First-principles data

amorphous InGaO_x (In/Ga = 1/5), O atom (bonded to 3 Ga at 1.83 to 2.09 Å), defect-free quenched configuration #4 by HSE06 on r2SCAN geometries (remark: such values missed their lab check; a learned potential made the glass; the sign means little, as η is near 1) -> ¹⁷O quadrupolar coupling constant C_Q 5.66 MHz
amorphous oxide with a metal composition of In:Ga:Zn = 2:3:1, O atom (bonded to 1 In, 2 Ga and 1 Zn; 2.37 Å from the defect) at an O vacancy with one H 2.9 Å away (charge -1; as H on metal; the missing O was bonded to 2 In and 2 Ga; the metals nearest to the vacant site are Zn at 0.9 Å, In at 2.2 Å, In at 2.4 Å, Ga at 2.6 Å and Zn at 3.4 Å) by LAK on r2SCAN geometries (remark: such values missed their lab check; a learned potential made the glass; metals trap two of the electrons, and in HSE06 such forms are almost never as stable as charge +1) -> ¹⁷O quadrupolar coupling constant C_Q -3.83 MHz